In the lab, unstrained GaN (2H, P63mc) shows a band gap of 3.4 eV. At the PBE0@PBE level, wurtzite GaN in P6₃mc, no. 186 (+2.4% biaxial strain in the (11-20) plane, other dimensions held) shows a calculated bandgap energy of 3.08 eV.
According to PBE0@PBE, As₂Ge₂Te₅ in P-3m1, no. 164 (+3% uniaxial strain along [11-20]) (remark: doubtful: the k-points may have missed a band edge, or a crossing of bands) has a calculated bandgap energy of 1.00 eV.
According to PBEsol, SiV₂ in P6₃/mmc, no. 194 has a calculated bandgap energy of 0.00 eV.
At the PBE0@PBE level, Al₃As₂Sb in P3m1, no. 156 (+0.75% uniaxial strain along [1-100]) shows a calculated bandgap energy of 1.64 eV.